low-density amorphous InGaZnO4 (5.24 g/cm³), O atom (bonded to 2 In and 1 Zn at 1.94 to 2.16 Å), quenched sample no. 4, free of defects
functional: LAK on r2SCAN geometries
remark: such values missed their lab check; a learned potential made the glass
C_Q(¹⁷O): 3.12 MHz

a-SiO2 (4.1 OH/nm²), band of the symmetric Si-Cl stretch of Cl bonded to Si (mixed with the motion of the slab's own bonds; skeletal bend at Si bonded to three Cl and O; one mode per cell) at the reacting site after the step O-H* + SiCl4 → O-SiCl3* + HCl, lateral cell size 1.5 nm²
functional: rev-vdW-DF2
remark: not checked against measurements; one small patch, and a learned potential made the glass; the product may have lower forms; less sure, as it couples to atoms that were held
infrared intensity per cell for polarization perpendicular to the surface: 14 km/mol